Calculated properties

DFT-r2SCAN predicts that cubic SrHF (space group F-43m, No. 216) (cell parameters taken from BaHF) has a calculated direct gap Eg,dir of 4.904 eV.

DFT-PBEsol gives Cd2PCl (space group R3m) (+0.8% biaxial strain in the (0001) plane) a mean atomic volume of 27.5 Å^3/atom.

DFT-PBE gives orthorhombic Mg2ScV (space group Pmmm, No. 47) (FM spin arrangement) a mean atomic volume of 20.7 Å^3/atom.

DFT-PBEsol gives YNbO4 (space group P-4m2) an enthalpy of formation of -3.03 eV/atom.

DFT-PBEsol gives monoclinic InAlNSb (space group Cm, No. 8) ((010) plane strained biaxially by -1%) an a-axis length of 16.87 angstrom, a unit-cell edge length b of 3.245 angstrom, a lattice parameter c of 5.732 angstrom, a density of 5.976 g/cm3, a mean NN distance of 2.170 angstrom and a shortest Al–neighbor distance in the first coordination shell of 1.850 angstrom.

PBEsol+D3(BJ) predicts that In2Ga2Se3Te (space group P3m1) (remark: doubtful: it includes the strain energy of another functional's geometry) has an enthalpy of formation of -0.38 eV/atom.

DFT-PBE predicts that RuCoSi4 (space group P4/mmm) has an a-axis length of 3.759 angstrom, a lattice parameter c of 5.911 angstrom, a density of 5.413 g/cm3 and a mean NN distance of 2.337 angstrom.

DFT-r2SCAN predicts that Ga3Sb2PAs4 (space group R3m) has a near-Fermi-level density of states (DOS, window half-width ≈ 0.2 eV) of 0.209 states/eV per atom.

DFT-PBE predicts that orthorhombic Fe7Ga5BSi2 (space group Pmma, No. 51) has a net magnetic moment μ of 0.00 Bohr magnetons per atom.

HSE06@PBE predicts that monoclinic Al4Te2SeS (space group Pm, No. 6) has a calculated direct gap Eg,dir of 1.563 eV.

PET-OMAD-S (machine-learned potential) gives Cs2SnI6 (space group Fm-3m) (remark: without LO-TO splitting) a top zone-centre optical mode of 160 cm^-1.

DFT-PBEsol gives orthorhombic SrCaAsI (space group Pmm2, No. 25) an a-axis length of 4.832 angstrom, a unit-cell edge length b of 4.908 angstrom, a lattice parameter c of 7.292 angstrom, a density of 3.164 g/cm3 and a mean NN distance of 2.916 angstrom.

DFT-PBEsol gives ZrO2 (space group P42/nmc) (-1% biaxial strain in the (110) plane) a calculated electronic band gap of 3.93 eV. Experimentally, unstrained ZrO2 (tetragonal, P42/nmc) has a band gap of 5.8 eV.

HSE06@PBE gives trigonal Sn2GeTe3 (space group P-3m1, No. 164) a calculated direct gap Eg,dir of 0.376 eV.

DFT-PBE gives orthorhombic Ga2AlPAs2 (space group Imm2, No. 44) (+2.4% strain applied along the [001] axis) a longest P–neighbour distance in the first coordination sphere of 2.412 angstrom and a mean strain normal to the load axis of -0.698 %.

DFT-r2SCAN gives 2H-SiC (space group P6_3mc, No. 186) (starting prototype: wurtzite) (remark: doubtful: it includes the strain energy of another functional's geometry) an energy per atom referenced to the P3m1 structure of 2.94 meV atom⁻¹.